DFT results

Task: estimate the r2SCAN meta-GGA result for Ti4Ni2As3 in Amm2, #38.
Answer: CIE L* 75, CIELAB red-green coordinate a* 1, b* 1 and chroma C* 2

Task: estimate the r2SCAN meta-GGA result for Mg3PdAu in Cmcm, #63.
Answer: CIE L* 87, CIELAB red-green coordinate a* 0.00, b* 2 and chroma C* 2

Q: What does r2SCAN meta-GGA give for LaMg4Ag5 in P4/mmm, #123?
A: The CIE L* is 88, the CIELAB red-green coordinate a* is 0.00, the b* is -3 and the chroma C* is 3.

Task: estimate the r2SCAN meta-GGA result for La2Zn2Ge in C2/m, #12.
Answer: CIE L* 81, CIELAB red-green coordinate a* -3, b* 3 and chroma C* 4

Q: What does r2SCAN meta-GGA give for Zr4MnIr3 in I4/mmm, #139?
A: The CIE L* is 78, the CIELAB red-green coordinate a* is 1, the b* is 10 and the chroma C* is 10.

Q: What does r2SCAN meta-GGA give for La2CuZn4Ga3 in P-4m2, #115?
A: The CIE L* is 78, the CIELAB red-green coordinate a* is -1, the b* is 2 and the chroma C* is 2.

Task: estimate the r2SCAN+rVV10 result for Ag3Br2Cl2 in P-1, #2.
Answer: CIE L* 36, CIELAB red-green coordinate a* 38, b* 5 and chroma C* 38

Q: What does r2SCAN meta-GGA give for Mg14CuSn in P-6m2, #187?
A: The CIE L* is 95, the CIELAB red-green coordinate a* is 0.00, the b* is 0.00 and the chroma C* is 0.00.

Q: What does r2SCAN meta-GGA give for HfReSi in P-62m, #189?
A: The CIE L* is 77, the CIELAB red-green coordinate a* is -1, the b* is -1 and the chroma C* is 2.

Q: What does r2SCAN+rVV10 give for ScTeSe4 in C2/m, #12?
A: The CIE L* is 67, the CIELAB red-green coordinate a* is 0.00, the b* is -5 and the chroma C* is 5.

Q: What does r2SCAN meta-GGA give for SrMgAl in Imma, #74?
A: The CIE L* is 83, the CIELAB red-green coordinate a* is 1, the b* is 7 and the chroma C* is 7.

Q: What does r2SCAN meta-GGA give for Ba2PdPt2 in C2/c, #15?
A: The CIE L* is 72, the CIELAB red-green coordinate a* is 1, the b* is 2 and the chroma C* is 2.

Task: estimate the r2SCAN meta-GGA result for Zr2Pt2Ag in P4/mbm, #127.
Answer: CIE L* 74, CIELAB red-green coordinate a* 0.00, b* 2 and chroma C* 2

Task: estimate the r2SCAN meta-GGA result for ordered Ti2Ga2.5Al0.5 in P4/m, #83.
Answer: CIE L* 76, CIELAB red-green coordinate a* 2, b* 1 and chroma C* 2

Q: What does r2SCAN meta-GGA give for ScPt2Ga in Cmcm?
A: The CIE L* is 76, the CIELAB red-green coordinate a* is 0.00, the b* is 5 and the chroma C* is 5.

Task: estimate the r2SCAN meta-GGA result for Sc5Co4Sn in P4/mmm, #123.
Answer: CIE L* 75, CIELAB red-green coordinate a* 0.00, b* -3 and chroma C* 3